Hg2SrAs2 (I4/mmm)
functional: PET-OMat-S (machine-learned potential)
second-order elastic constant C11: 43.01 GPa
second-order elastic constant C12: 31.26 GPa
second-order elastic constant C13: 25.93 GPa
second-order elastic constant C33: 44.72 GPa
second-order elastic constant C44: -3.95 GPa

NbAlO4 (P-4m2)
functional: LAK
remark: doubtful: the cell is unstable against strain in DFT
second-order elastic constant C11: 369.1 GPa
second-order elastic constant C12: 273.5 GPa
second-order elastic constant C13: 72.03 GPa
second-order elastic constant C33: 258.6 GPa
second-order elastic constant C44: -169.6 GPa

Au10HfCa (P6/mmm)
functional: PET-OMat-S (machine-learned potential)
second-order elastic constant C11: 148.2 GPa
second-order elastic constant C12: 111.0 GPa
second-order elastic constant C13: 81.46 GPa
second-order elastic constant C33: 157.8 GPa
second-order elastic constant C44: -0.12 GPa

rocksalt MgS (Fm-3m)
functional: CHGNet 0.3.0 (machine-learned potential)
second-order elastic constant C11: 118.6 GPa
second-order elastic constant C12: 52.80 GPa
second-order elastic constant C44: -3.04 GPa